Computed values

Q: What does HSE06 give for Al8P5As3 in Amm2, orthorhombic?
A: The ρ_calc is 2.889 g cm⁻³, the mean nearest-neighbour distance is 2.394 angstrom, the unit-cell parameter a is 3.926 angstrom, the b lattice parameter is 7.853 angstrom, the c lattice constant is 22.20 angstrom and the mean bond length between the As site and its 4 nearest neighbours is 2.441 angstrom.

Q: What does HSE06 give for KAu2As in Cmcm, orthorhombic?
A: The calculated band-gap energy is 1.44 eV.